Calculated properties

NO on Ru(0001) with one hcp-hollow O per four surface Ru atoms in a (2×2) arrangement (coverage 0.99 per nm², intact) was studied in rev-vdW-DF2 (remark: not checked against measurements), where its adsorption energy, defined as E(adsorbate/surface) − E(surface) − E(free adsorbate) equals -2.71 eV.